the study of doping limits (r²SCAN, against HSE06's band edges) gives tetragonal Cd2OSe (I-42d) an n-type doping limit below the conduction band minimum of -1.77 eV, a p-type doping limit relative to the valence band maximum of 0.23 eV and a minimum of the electron and hole doping limits of -1.77 eV.

the study of doping limits (r²SCAN+rVV10, against HSE06's band edges) gives monoclinic DyS6Y3 (P2_1/m) an n-type doping limit below the conduction band minimum of -1.30 eV and a p-type doping limit relative to the valence band maximum of 0.05 eV.

the study of doping limits (r²SCAN+rVV10, against HSE06's band edges) predicts that B9C2N9 (Pm) has an n-type doping limit below the conduction band minimum of -0.45 eV.

the study of doping limits (r²SCAN, against HSE06's band edges) predicts that MgGa2GeP4 (Pmn21) has an n-type doping limit below the conduction band minimum of 0.73 eV, a p-type doping limit relative to the valence band maximum of 0.68 eV and a minimum of the electron and hole doping limits of 0.68 eV.

the study of doping limits (r²SCAN, against HSE06's band edges) gives K2CeO3 (C2/m) an n-type doping limit below the conduction band minimum of -0.05 eV.

the study of doping limits (r²SCAN+rVV10, against HSE06's band edges) predicts that Ag2In2TeSe3 (C2) has an n-type doping limit below the conduction band minimum of -0.07 eV and a p-type doping limit relative to the valence band maximum of 0.14 eV.

the study of doping limits (r²SCAN, against HSE06's band edges) gives orthorhombic O3TiTl2 (Pnma) an n-type doping limit below the conduction band minimum of 0.16 eV.

the study of doping limits (r²SCAN, against HSE06's band edges) predicts that orthorhombic AsIn2P (Pna2_1) has an n-type doping limit below the conduction band minimum of -1.04 eV and a p-type doping limit relative to the valence band maximum of -0.55 eV.

the study of doping limits (r²SCAN+rVV10, against HSE06's band edges) gives trigonal HfS2Se2Zr (P3m1) an n-type doping limit below the conduction band minimum of -1.02 eV.

the study of doping limits (r²SCAN+rVV10, against HSE06's band edges) predicts that tetragonal Au2S2Sr (I4_1/amd) has an n-type doping limit below the conduction band minimum of 0.89 eV.

the study of doping limits (r²SCAN, against HSE06's band edges) gives Ba2Lu2Se5 (Cmc21) an n-type doping limit below the conduction band minimum of -0.88 eV.

the study of doping limits (r²SCAN, against HSE06's band edges) gives tetragonal Ga2MgN4Sn (I-42m) an n-type doping limit below the conduction band minimum of 0.24 eV and a p-type doping limit relative to the valence band maximum of 1.48 eV.